## Hf4Ru7Ge6 (space group Im-3m), Nb substituting for Hf, 1 in 8
PET-OMat-S (machine-learned potential) results
ΔE_sub: 1.3 eV

## monoclinic EuI2, Te substituting for I (Te_I) (4-fold site), 1 in 16
DFT-PBEsol results
ΔE_sub: 0.9 eV

## SnTe2 (space group P6_3mc, no. 186), S substituting for Te (S_Te) (site 1 of 2), 1 in 16
DFT-r2SCAN results
remark: doubtful: it includes the strain energy of another functional's geometry
ΔE_sub: -0.3 eV

## Ba2BiTaO6 (space group R-3, no. 148), Ga substituting for Ta (Ga_Ta), 1 in 4
SOGGA results
remark: doubtful: it includes the strain energy of another functional's geometry
ΔE_sub: 6.1 eV

## AlB2-type ZrB2 (space group P6/mmm), S substituting for B, 1 in 16
vdW-DF-cx results
remark: doubtful: it includes the strain energy of another functional's geometry
ΔE_sub: 3.7 eV

## Ba2Pd6BAs (space group R-3m), P substituting for B, 1 in 4
DFT-HSE06 results
ΔE_sub: -1.5 eV

## In3Ga5Se6S2 (space group Pm, no. 6), Al substituting for Ga (Al_Ga) (site 4 of 5), 1 in 10
PET-OMat-S+D3(BJ) (machine-learned potential) results
ΔE_sub: -0.4 eV

## V3Al2C (space group P4_132, no. 213), N substituting for C (N_C), 1 in 4
OFR2 results
ΔE_sub: -1.6 eV

## SiGe (space group P4122), P substituting for Si, 1 in 32
PET-OMAD-S (machine-learned potential) results
ΔE_sub: 0.2 eV

## NiC4N2H8O4 (space group C2/m), Cl substituting for O, 1 in 8
rVV10 results
ΔE_sub: 3.1 eV

## Sr3Mg2Cu2As4 (space group P-3m1), In substituting for Mg, 1 in 8
r2SCAN+SOC results
remark: doubtful: it includes the strain energy of another functional's geometry
ΔE_sub: 1.8 eV

## Hf2Pt2Se5Te3 (space group Pm), Sb substituting for Se (site 3 of 5), 1 in 10
HSE06+D3(BJ) results
remark: doubtful: it includes the strain energy of another functional's geometry
ΔE_sub: 1.8 eV